With rev-vdW-DF2, we obtain for an adsorbed Cl atom on the Mo(110) surface (1.8 chlorine atoms per square nanometre, energetically most favourable site) a greatest distance moved by a host atom of 0.08 angstrom and a strain energy in the host matrix of 0.10 eV.
With rev-vdW-DF2, we obtain for the transition-state structure for N diffusing into the Rh(110) slab (N coverage 1.6 atoms/nm², between the most stable surface site and the most stable subsurface site up to 2.15 Å deep) a greatest distance moved by a host atom of 0.91 angstrom and a strain energy in the host matrix of 1.30 eV.
With rev-vdW-DF2, we obtain for the transition-state structure for H diffusing into the Ru(10-10) slab (H areal density 1.4 nm⁻², path endpoints: lowest-energy subsurface sites ≤ 2.15 Å and 2.15–4.3 Å deep) a greatest distance moved by a host atom of 0.15 angstrom and a strain energy in the host matrix of 0.38 eV.